At the GGA-PBEsol level, MgPbHgSnTe4 (space group No. 10) shows a bulk modulus of 49 GPa.
At the GGA-PBEsol level, BaCuAs (space group No. 187) shows a bulk modulus of 59 GPa.
According to DFT-LDA, Rb2MgCdAs2 (space group No. 115) has a bulk modulus of 28 GPa.
According to MACE-MPA-0+D3(BJ) (machine-learned potential), PtZr2S3Se3 (space group No. 156) has a bulk modulus of 45 GPa.